Calculations on an O atom (neighbours Zn at 1.88 Å (which has 4 O), Zn at 1.96 Å (4 O), Zn at 2.00 Å (3 O), Zn at 2.02 Å (4 O); 3.57 Å from the defect) at an O vacancy holding one H (charge -1; as H on metal; the missing O was bonded to 1 In, 1 Ga and 2 Zn; nearest metals Zn at 1.7 Å, Zn at 1.8 Å, Ga at 1.8 Å, In at 2.6 Å and Zn at 3.3 Å) in non-crystalline InGaZnO$_4$ formed by cooling at 270 kelvin per picosecond with LAK on r2SCAN geometries (remark: such values missed their lab check; a learned potential made the glass; it may ionize in a larger cell; metals trap two of the electrons, and in HSE06 such forms are almost never as stable as charge +1) yield a C_Q(¹⁷O) of 3.43 MHz and a quadrupolar asymmetry of 0.48.
With DLPNO-CCSD(T)/CBS//B3LYP-D4 plus ωB97M-V/SMD solvation, we obtain for the wet-etch step in which aqueous OH⁻ cleaves SiCl$_2$(OH)-Cl at the Si-Cl bond (3 extra explicit H2O, [etchant] = 1 M, associative pathway) (remark: this method missed its lab check) a Δ‡G at 25 °C (greatest increase from the reactants or any preceding local minimum) of 78.7 kJ mol⁻¹ and a log10 of the per-bond transition state theory rate in s⁻¹ at 25 °C in 1 M etchant of -1.0.
Calculations on Nb(CH$_3$)* dissociation to Nb* + CH$_3$* over Si-terminated NbSi$_2$(10$\bar{1}$2) with RPBE//rev-vdW-DF2 (remark: the saddle has no imaginary mode on a rigid slab; an earlier saddle may be higher; the saddle is mainly another motion than the bond's breaking) yield an activation barrier relative to the adsorbed reactant of 0.65 eV.
Calculations on one NO molecule in hydrogenated amorphous SiCN with 39 atomic percent hydrogen (simulated as Si$_{36}$N$_{22}$C$_{28}$H$_{54}$) (most favorable site in one cell, center to nearest glass atom 2.24 Å before insertion, shortest contact after insertion 2.24 Å for N–H) with r2SCAN+rVV10 (remark: not checked against measurements; the glass is a bond-switching model; the search can miss sites where the gas takes an electron or reacts) yield an energy of solution from the gas phase (negative if energetically favourable) of -0.30 eV and a ΔZPE of dissolution of 0.03 eV.
Calculations on the gas-phase dissociative ionization e⁻ + HfCl2(OiPr) → HfCl(OiPr)⁺ + Cl + 2 e⁻ with ωB97M-V//ωB97X-D3(BJ) (remark: not checked against measurements) yield an E$_{th}$ (thermochemical, 0 K) of 11.86 eV.
Calculations on a freestanding (001)-oriented HfO$_2$ thin film 3 cation layers thick, cut from the ferroelectric orthorhombic Pca2_1 phase (c-axis polarization, per 26 Å² cell: 1 extra F⁻ on the positive side, 1 F in place of O on the negative side) with r2SCAN+rVV10 (remark: not checked against measurements) yield a cation interlayer relaxation Δd_1,2 vs. bulk (counted from the P+ surface) of -5.3 % and a cation interlayer relaxation Δd_2,3 vs. bulk (counted from the P+ surface) of -1.8 %.
With transition-state theory on ωB97M-V//r2SCAN+rVV10, we obtain for the reaction C2H2(g) → C2H2* (addition to dangling bonds; one C atom bonds to each site) at an atom of a step's edge and a top atom bonded to it (bare Si and bare C) on bilayer-stepped 4H-SiC(000$\bar{1}$), otherwise H-saturated (A = 2.62 nm² per surface cell) (remark: r2SCAN+rVV10 missed its lab check on barriers) a log₁₀ of the rate of crossing the barrier from the gas, per free site, in s⁻¹, at p = 1 Torr and T = 1100 °C of 3.3, a log₁₀ of the rate of crossing the barrier from the gas, per free site, in s⁻¹, at p = 1 Torr and T = 1350 °C of 3.3, a log₁₀ of the rate of crossing the barrier from the gas, per free site, in s⁻¹, at p = 1 Torr and T = 1600 °C of 3.3 and a log10 of the surface reaction rate constant in s⁻¹, starting from the adsorbed state, at 1100 °C of 10.9.
With r2SCAN meta-GGA, we obtain for an O vacancy with added NH near the interface of amorphous Al2O3 on bixbyite In2O3(001) (0.0 Å into the bixbyite In2O3 from interface 1) (remark: one site in one model; not checked against measurements) an E$_b$ (positive if bound) relative to an isolated NH radical at fixed charge +1 of 4.18 eV, an E$_b$ (positive if bound) relative to an isolated NH radical at fixed charge 0 of 5.43 eV, a binding energy (positive if bound) relative to a free NH radical (Fermi level at the VBM of bixbyite In2O3) of 2.47 eV, a binding energy (positive if bound) relative to a free NH radical (Fermi level at mid-gap of bixbyite In2O3) of 4.13 eV and a binding energy (positive if bound) relative to a free NH radical (Fermi level at the CBM of bixbyite In2O3) of 5.43 eV.
Calculations on Pt on Si's site in alpha-quartz SiO2 [P3221] (net spin 1 μB at charge -3 and 0 μB at charge -4) with r2SCAN meta-GGA (remark: one charge is never the lowest (negative U); an unsure charge correction; such values missed their lab check) yield an emission FWHM at 0 K for hole capture in charge state -4 of 0.55 eV.
Calculations on transfer of CH$_2$CCH$_2$ from adsorbed Ir(CH$_2$CCH$_2$) to the Ir(111) surface, leaving an Ir adatom with harmonic transition-state theory on r2SCAN+rVV10//rev-vdW-DF2 (remark: the same calculation in rev-vdW-DF2 missed its lab check on barriers) yield a lg(k$_{fwd}$/s⁻¹) at 200 °C of 6.2, a lg(k$_{fwd}$/s⁻¹) at 300 °C of 7.4, a lg(k$_{fwd}$/s⁻¹) at 400 °C of 8.2 and a base-10 logarithm of the per-site reverse rate constant in s⁻¹ at 300 °C and unit coverages of 8.5.
Calculations on the gas-phase dissociation Mo(EtCp)(NO) → Mo(EtCp) + NO with PBE0-D3(BJ)//ωB97X-D3(BJ) (remark: not checked against measurements; a ground state's spin is unsure) yield a bond dissociation energy at 0 K of 3.60 eV.
Calculations on one titanium atom on an unsupported, defect-free monolayer of GaSe with rev-vdW-DF2 on r2SCAN+rVV10 geometries (remark: not checked against measurements; a trap on the path costs more to leave; the highest hop lies on one face, not in the crossing; this method shows no barrier at that structure) yield an out-of-plane migration barrier through the layer from the landing site of -0.02 eV.